* rhombohedral Cd2O6SbY [#146], P atom occupying a Sb lattice site (P_Sb), 1 in 4: vdW-DF3-opt1 (remark: doubtful: it includes the strain energy of another functional's geometry) substitutional energy -0.82 eV
* hexagonal Ge6Mn6Zr [#191], (10-11)-oriented surface, 7.7 Å film: r2SCAN (remark: doubtful) electron work function 4.53 eV
* orthorhombic HgMgS2 [#33]: PBEsol bulk modulus B 58 GPa
* tetragonal B4NiY [#139], neutral Y vacancy defect (v_Y) (site 2 of 2), 24-atom cell: PBEsol average DOS within approximately ±0.4 eV of the Fermi level 0.258 states/eV per atom
* BaPtZn [P63/mmc], neutral Ba vacancy, 24-atom cell, from the pure elements: r2SCAN+SOC ΔE_f 3.11 eV
* orthorhombic CaMg2O4Zn [#25]: RPA@r2SCAN (remark: doubtful: it includes the strain energy of another functional's geometry) ΔH_f -2.67 eV atom⁻¹
* Hf2Se6Ta, neutral Se vacancy defect (v_Se) in a sheet, 36-atom cell: r2SCAN (remark: doubtful: the average over energy may be far from the value at the Fermi level itself, and can even change the other way) average DOS within approximately ±0.4 eV of the Fermi level 0.435 states/eV per atom
* tetragonal iron digermanide (FeGe2) [#136], neutral Ge vacancy defect (v_Ge), 24-atom cell: PBEsol mean radial shift ⟨Δr⟩ of the defect's first neighbours (negative if inward) -0.067 Å, maximum displacement of a host atom from its unrelaxed position 0.141 Å
* triclinic AlPSSe3 [#1], I atom occupying a S lattice site (I_S), 1 in 8: PBEsol total spin magnetic moment of the cell 1 μB, maximum site-projected spin moment 0.202 μB
* rhombohedral AuBi2K2Rb3 [#166], neutral Au vacancy defect (v_Au), 32-atom cell: HSE06 (remark: doubtful) computed largest gap near E_F 0.467 eV, computed E_gap (HOMO-LUMO) 0.467 eV
* B19 TiPt [Pmma], Zr substituting for Ti, 6.25% Zr: r2SCAN average DOS within approximately ±0.4 eV of the Fermi level 0.868 states/eV per atom
* triclinic Mo3Ta [#2], W atom occupying a Mo lattice site (W_Mo) (site 3 of 4), 1 in 24: SG4 average DOS within approximately ±0.4 eV of the Fermi level 0.493 states/eV per atom
* rhombohedral As6P6Ru4Y [#148]: LDA average DOS within approximately ±0.4 eV of the Fermi level 0.268 states/eV per atom
* monoclinic AuMnO3 [#11], neutral Au self-interstitial (Au_i), 30-atom cell, from the pure elements: HSE06 (remark: not the ground state; doubtful: it includes the strain energy of another functional's geometry) ΔE_f 3.92 eV
* monoclinic Br2CoCrS2 [#11], 2D sheet, 1 layer: rev-vdW-DF2 EA 5.74 eV
* monoclinic Ca2LiS6Y3 [#12]: HSE06 ΔH_f -2.19 eV atom⁻¹